First-principles data

Q: What does r²SCAN give for a V_N (q = 0) center in tetragonal PdBaN (P42/mmc) (24 atoms/cell)?
A: The density of states within about 0.4 eV of the Fermi level is 0.520 states/eV per atom.

Task: estimate the HSE06 result for a Mo_Ti center (14-fold site) in hexagonal Ti6BSb2 (P-62m) (substituted fraction x = 1/18).
Answer: density of states within about 0.4 eV of the Fermi level 0.464 states/eV per atom

Task: estimate the optB88-vdW result for trigonal Ti2As (P31m).
Answer: density of states within about 0.4 eV of the Fermi level 0.990 states/eV per atom

Q: What does r²SCAN give for L21 AlFe2Mn (remark: not the ground state)?
A: The density of states within about 0.4 eV of the Fermi level is 0.973 states/eV per atom, the spin polarisation near the Fermi level is -46.64 % and the largest spin moment on one atom is 2.746 μB.

Q: What does optB88-vdW give for a V_S (q = 0) center (site 8 of 9) in trigonal ordered Hf0.8Zr0.2S1.8Te0.2 (P3m1) (45 atoms/cell)?
A: The density of states within about 0.4 eV of the Fermi level is 0.301 states/eV per atom.

Q: What does HSE06 give for tetragonal BiZrHf (I4mm)?
A: The density of states within about 0.4 eV of the Fermi level is 0.595 states/eV per atom.

Q: What does LDA give for a V_Y (q = 0) center (site 1 of 2) in trigonal Ga3ZnY2 (P3m1) (24 atoms/cell)?
A: The density of states within about 0.4 eV of the Fermi level is 0.363 states/eV per atom.

Q: What does WC give for an As_Si center (site 2 of 3) in tetragonal ZnPd3Sr2Si4 (P-4m2) (dopant: As, 25%)?
A: The density of states within about 0.4 eV of the Fermi level is 0.426 states/eV per atom.

Task: estimate the PBEsol result for an Au_Ag center (site 4 of 7) in orthorhombic Ag13Pd3 (Amm2) (substituted fraction x = 1/26).
Answer: density of states within about 0.4 eV of the Fermi level 0.262 states/eV per atom

Task: estimate the PBEsol result for a neutral Ta-on-Fe antisite in Ta2Fe3Co (R-3m) (24-atom cell).
Answer: density of states within about 0.4 eV of the Fermi level 1.242 states/eV per atom, spin polarisation near the Fermi level -1.19 %, net spin moment of the cell 7.284 μB and largest spin moment on one atom 0.938 μB

Task: estimate the r2SCAN+rVV10+SOC result for a P_S center (site 2 of 2) in rhombohedral Y8C3NS4 (R-3m) (substituted fraction x = 1/8).
Answer: density of states within about 0.4 eV of the Fermi level 0.099 states/eV per atom

Task: estimate the mBEEF result for a V_Pt (q = 0) center in B33 PtHf (24 atoms/cell).
Answer: density of states within about 0.4 eV of the Fermi level 0.545 states/eV per atom

Q: What does HSE12 give for tetragonal InPd6Zr (P4/mmm)?
A: The density of states within about 0.4 eV of the Fermi level is 0.157 states/eV per atom.

Task: estimate the BEEF-vdW result for Sr2Ca6Ir (Fm-3m).
Answer: density of states within about 0.4 eV of the Fermi level 0.924 states/eV per atom

Task: estimate the PBEsol result for orthorhombic Mo5Ta7 (Cmmm).
Answer: density of states within about 0.4 eV of the Fermi level 0.815 states/eV per atom

Task: estimate the PBEsol result for orthorhombic Co5Ge3 (Cmmm).
Answer: density of states within about 0.4 eV of the Fermi level 0.853 states/eV per atom, spin polarisation near the Fermi level -9.54 % and largest spin moment on one atom 0.422 μB

Task: estimate the HSE06 result for a Si_i (q = 0) center in orthorhombic LaSrSi3 (Cmcm) (30 atoms/cell).
Answer: density of states within about 0.4 eV of the Fermi level 0.408 states/eV per atom

Q: What does HSE06 give for hexagonal Fe3RuY2 (P63/mmc)?
A: The density of states within about 0.4 eV of the Fermi level is 0.502 states/eV per atom, the spin polarisation near the Fermi level is -38.36 % and the largest spin moment on one atom is 2.964 μB.

Q: What does HISS give for trigonal Al2NbZr3C2 (P3m1)?
A: The density of states within about 0.4 eV of the Fermi level is 0.269 states/eV per atom.

Q: What does r²SCAN give for an Au_Co center (site 5 of 5) in trigonal Cu5Co5Ru2 (P3m1) (dopant: Au, 20%)?
A: The density of states within about 0.4 eV of the Fermi level is 0.667 states/eV per atom, the spin polarisation near the Fermi level is -10.28 %, the net spin moment of the cell is 8.424 μB and the largest spin moment on one atom is 1.987 μB.

Q: What does r²SCAN give for a Ge_Sb center in rhombohedral Hf2CSb (R-3m) (substituted fraction x = 1/7)?
A: The density of states within about 0.4 eV of the Fermi level is 0.487 states/eV per atom.

Q: What does LDA give for an Ag_Mg center (5-fold site) in tetragonal Mg5Si3 (I4/mcm) (substituted fraction x = 1/40)?
A: The density of states within about 0.4 eV of the Fermi level is 0.345 states/eV per atom.

Task: estimate the mBEEF result for cubic SnAuAg (F-43m).
Answer: density of states within about 0.4 eV of the Fermi level 0.378 states/eV per atom

Task: estimate the r²SCAN result for trigonal Sn2Pd6P (P31m).
Answer: density of states within about 0.4 eV of the Fermi level 0.271 states/eV per atom

Q: What does HSE06 give for a Fe_Pt center (site 1 of 2) in trigonal Pt3VS8 (P-3m1) (substituted fraction x = 1/9)?
A: The density of states within about 0.4 eV of the Fermi level is 0.165 states/eV per atom, the spin polarisation near the Fermi level is 22.20 %, the net spin moment of the cell is 4 μB and the largest spin moment on one atom is 1.197 μB.

Q: What does HSEsol give for tetragonal ordered Sr4As0.5P2.5 (I-4)?
A: The density of states within about 0.4 eV of the Fermi level is 0.733 states/eV per atom.

Task: estimate the r²SCAN result for a neutral O vacancy in IrO3 (R-3c) (32-atom cell).
Answer: density of states within about 0.4 eV of the Fermi level 0.564 states/eV per atom

Q: What does PBEsol give for monoclinic Si4GeCSn2 (Pm)?
A: The density of states within about 0.4 eV of the Fermi level is 0.170 states/eV per atom.

Task: estimate the HSE12s result for a Pd_Mo center in body-centered cubic Mo (substituted fraction x = 1/32) (remark: doubtful).
Answer: density of states within about 0.4 eV of the Fermi level 0.514 states/eV per atom

Q: What does PBEsol give for a Cd_Mg center in tetragonal NiPdMg2 (P4/mmm) (substituted fraction x = 1/16)?
A: The density of states within about 0.4 eV of the Fermi level is 0.358 states/eV per atom.

Task: estimate the r²SCAN result for Ir substituting for Ru (next to 3 Sb and 6 U) in URuSb (P-62m) (1 in 9).
Answer: density of states within about 0.4 eV of the Fermi level 0.847 states/eV per atom, spin polarisation near the Fermi level 69.37 %, net spin moment of the cell 20.49 μB and largest spin moment on one atom 2.302 μB

Q: What does LDA give for Bi substituting for Ti (11-fold site) in Ti (P6/mmm) (1 in 36)?
A: The density of states within about 0.4 eV of the Fermi level is 1.257 states/eV per atom.